We ran PBEsol on the (110) surface of galena (PbS) (Fm-3m) (8.5 Å film) and found that its surface energy per unit area is 0.40 J/m2.
When the (110) cubic AgLi₃ surface (Fm-3m) (slab thickness = 11.3 Å) is calculated with PBE+D4 (remark: doubtful: it includes the strain energy of another functional's geometry), the surface energy per unit area is 0.69 J/m2.
We ran PBEsol on the (11-20) hexagonal ordered Hf₀.₅Zr₀.₅N surface (P-6m2) (slab thickness = 9.4 Å) and found that its surface energy per unit area is 2.83 J/m2.
We ran PET-MAD-S 1.6 (machine-learned potential) on the (111) surface of fluorite CdF2 (Fm-3m) (9.5 Å film) and found that its surface energy per unit area is 0.51 J/m2.
When the (11-20) rhombohedral ordered Ga₀.₅Al₀.₅P surface (R3m) (slab thickness = 5.8 Å) is calculated with SevenNet-l3i5+D3(BJ) (machine-learned potential), the surface energy per unit area is 1.14 J/m2.
We ran PET-MAD-S 1.6 (machine-learned potential) on the (111) Cu3Au-type SnPd₃ surface (slab thickness = 9.3 Å) and found that its surface energy per unit area is 1.28 J/m2.
We ran r2SCAN on the (10-10) surface of MoAl5 (P6322) (12.7 Å film) (remark: doubtful: it includes the strain energy of another functional's geometry) and found that its surface energy per unit area is 2.10 J/m2.
When the (11-20) rhombohedral VNb₂HfC₄ surface (R3m) (slab thickness = 6.3 Å) is calculated with PET-MAD-S 1.6 (machine-learned potential), the surface energy per unit area is 3.38 J/m2.